Computed values

According to transition-state theory on optB88-vdW//r2SCAN+rVV10 (no better than guessing on published processes), the initial uptake of bis(cyclopentadienyl)dihydridomolybdenum with no inhibitor on bare TiN(100) against amorphous SiO₂ terminated by 4.1 OH per nm² (precursor partial pressure 10 Pa) (remark: r2SCAN+rVV10 missed its lab check on sticking probabilities; first steps on ideal surfaces, not a film's selectivity; one patch of a glass that a learned potential made; the limits are for a further step that takes 1 s or no time; the slab has a lower form; this approach missed its lab check on selectivity; uptake on SiO2 may be too high; uptake on TiN(100) may be too high) has a lower limit of the base-10 logarithm of the rate of uptake on TiN(100) relative to that on SiO₂ at 150 °C of 0.0, a lower limit of the base-10 logarithm of the rate of uptake on TiN(100) relative to that on SiO₂ at 250 °C of 1.1, a log10 of the TiN(100)/SiO₂ uptake rate ratio, upper limit, at 150 °C of 2.9 and a log10 of the TiN(100)/SiO₂ uptake rate ratio, upper limit, at 250 °C of 3.2.